{"compound": "Cu2HgGeSeS3", "space_group": "Cm, No. 8", "method": "r2SCAN", "EPC constant λ at a p-type doping level of 0.05 holes/atom (r2SCAN)": 0.16, "logarithmic average phonon frequency ω_log at 0.05 holes per atom in r2SCAN [meV]": 12.2, "r2SCAN-based critical temperature for superconductivity in anisotropic theory under p-type doping of 0.05 holes per atom [K]": 0.0, "superconducting Tc at 0.05 holes/atom (r2SCAN) [K]": 0.0}